DFT results

- Y2AgIn2 (space group Amm2): r2SCAN mean Bader charge (Y) 1.50 e, mean Bader charge (Ag) -1.01 e, mean Bader charge (In) -1.00 e
- BaPt4Zn9 (space group I4/mcm): r2SCAN mean interband ε2 from 800 to 2500 nm 47
- Y4BiAs2 (space group Cmcm): r²SCAN+rVV10 resistivity times mean free path along worst axis 89.4 ×10⁻¹⁶ Ω m², spin polarisation of current 28 %
- C23H12OS2 (space group C2): r²SCAN+rVV10 mean Bader charge (C) -0.01 e, mean Bader charge (H) 0.08 e, mean Bader charge (O) -1.18 e, mean Bader charge (S) 0.25 e
- Ta2VTe6 (space group C2/m): r²SCAN+rVV10 (remark: metallic, and in good metals electrons carry most of the heat) bulk over shear modulus 1.61, longitudinal sound speed 2.63 km/s, transverse sound speed 1.53 km/s, mean sound speed 1.70 km/s, Debye temperature 167 K, minimum lattice thermal conductivity 0.34 W/(m K)
- BiReO4(OH)2 (space group P1): r2SCAN r2SCAN gap without the coupling 2.64 eV
- SrCu2F11 (space group I4/mcm): r2SCAN electron effective mass 3.50 m_e
- CeCo2Ge2 (space group I4/mmm): r2SCAN mean interband ε2 from 800 to 2500 nm 27
- Pd7SnSb2As2 (space group I4/mmm): r2SCAN interband ε2 (3 eV) 9.1, interband ε2 (5 eV) 5.0
- Gd2InGe2 (space group P4/mbm): r2SCAN states at the Fermi level per eV per atom of its element (Gd 5d) 0.58, states at the Fermi level per eV per atom of its element (Gd 4f) 0.076, states at the Fermi level per eV per atom of its element (In 5s) 0.25, states at the Fermi level per eV per atom of its element (In 5p) 0.23, states at the Fermi level per eV per atom of its element (Ge 4s) 0.069, states at the Fermi level per eV per atom of its element (Ge 4p) 0.23
- V3RhAu (space group I4mm): r2SCAN nearest neighbours (V–Rh) 2.50 Å, nearest neighbours (V–V) 2.52 Å, nearest neighbours (V–Au) 2.71 Å
- MgIn2S4 (space group Fd-3m): r2SCAN electrons per atom (filled shells, In 5s) 0.9, band centre from the valence band top (filled shells, In 5s) -5.63 eV, electrons per atom (filled shells, In 5p) 1.5, electrons per atom (filled shells, S 3p) 4.9, band centre from the valence band top (filled shells, S 3p) -1.85 eV